Simulation summary

Task: estimate the PBE0-D3(BJ)//ωB97X-D3(BJ) result for the pre-reactive complex for gas-phase ligand exchange between Ni(CH2CHCH2)2 and Al(CH3)3 to form Ni(CH2CHCH2)(CH3) and Al(CH2CHCH2)(CH3)2 (singlet) (remark: not checked against measurements).
Answer: enthalpy at 298 K relative to the separated reactants -24.1 kJ/mol

Task: estimate the PBE0-D3(BJ)//ωB97X-D3(BJ) result for the reactant adduct of the vapor-phase abstraction step Zn(C2H5)2 + H → Zn(C2H4)(C2H5) + H2 (doublet) (remark: not checked against measurements).
Answer: enthalpy at 298 K relative to the separated reactants -69.1 kJ/mol

Q: What does r²SCAN-D4//ωB97X-D3(BJ) give for the reactant complex of the gas-phase ligand exchange Ni(tmeda)Cl2 + AlH(CH3)2 → NiH(tmeda)Cl + Al(CH3)2Cl (triplet; tmeda: tetramethylethylenediamine) (remark: not checked against measurements)?
A: The enthalpy at 298 K relative to the separated reactants is -91.9 kJ/mol.

Task: estimate the r²SCAN-D4//ωB97X-D3(BJ) result for the exit-channel complex of the gas-phase NH3 + Si(OCH3)(OSiH3)3 → CH3OH + Si(NH2)(OSiH3)3 reaction (singlet; second reactant: a molecular model of a methoxy group; surface modeled: silica) (remark: not checked against measurements).
Answer: enthalpy at 298 K relative to the separated reactants 18.5 kJ/mol

Task: estimate the r²SCAN-D4//ωB97X-D3(BJ) result for the prereaction complex for gas-phase formation of MoO2(HCOO)Cl and HCl from MoO2Cl2 and HCOOH by protonolysis (singlet) (remark: not checked against measurements).
Answer: enthalpy at 298 K relative to the separated reactants -43.9 kJ/mol

Task: estimate the PBE0-D3(BJ)//ωB97X-D3(BJ) result for the prereaction complex for gas-phase formation of BCl2OCHO and HCl from BCl3 and HCOOH by protonolysis (singlet) (remark: not checked against measurements).
Answer: enthalpy at 298 K relative to the separated reactants -43.2 kJ/mol

Task: estimate the PBE0-D3(BJ)//ωB97X-D3(BJ) result for the reactant complex of the gas-phase reaction Al(CH3CH(CH3)O)(CH3)2 + Si(OH)(CH3)(OSiH3)2 → Al(OSi(CH3)(OSiH3)2)(CH3)2 + CH3CH(CH3)OH (singlet; second reactant: a molecular model of a silanol beside a methyl; surface modeled: a low-k organosilicate) (remark: not checked against measurements).
Answer: enthalpy at 298 K relative to the separated reactants -100.4 kJ/mol

Q: What does ωB97M-V//ωB97X-D3(BJ) give for the product adduct in the gas-phase ligand-exchange reaction of TiBr4 with AlH3 to give TiHBr3 and AlH2Br (singlet) (remark: not checked against measurements)?
A: The enthalpy at 298 K relative to the separated reactants is -97.4 kJ/mol.

Task: estimate the ωB97M-V//ωB97X-D3(BJ) result for the reactant-complex minimum on the gas-phase potential energy surface for Si(CH3)3(OCH3) + Si(NH2)(OSiH3)3 → Si(CH3)3(NH2) + Si(OCH3)(OSiH3)3 (singlet; second reactant: a molecular model of an amino group on oxide; surface modeled: silicon oxynitride) (remark: not checked against measurements).
Answer: enthalpy at 298 K relative to the separated reactants -30.7 kJ/mol

Q: What does ωB97M-V//ωB97X-D3(BJ) give for the reactant complex of the gas-phase oxidative addition Ru(CO)4 + HI → RuHI(CO)4 (singlet) (remark: not checked against measurements)?
A: The enthalpy at 298 K relative to the separated reactants is -52.2 kJ/mol.

Task: estimate the PW6B95-D3(BJ)//ωB97X-D3(BJ) result for the reactant complex of the gas-phase reaction HfI4 + cyclo[NHSiH2NHSiH2] → Hf(cyclo[NSiH2NHSiH2])I3 + HI (singlet; second reactant: a molecular model of a silazane ring of two Si; surface modeled: silicon nitride) (remark: not checked against measurements; a structure keeps a stray imaginary mode).
Answer: enthalpy at 298 K relative to the separated reactants -92.2 kJ/mol

Task: estimate the PW6B95-D3(BJ)//ωB97X-D3(BJ) result for the entrance-channel complex of the gas-phase WCl5 + Si(OH)(NH2)3 → W(OSi(NH2)3)Cl4 + HCl reaction (doublet; second reactant: a molecular model of a silanol on nitride; surface modeled: silicon nitride) (remark: not checked against measurements; strong spin-orbit coupling is left out).
Answer: enthalpy at 298 K relative to the separated reactants -128.5 kJ/mol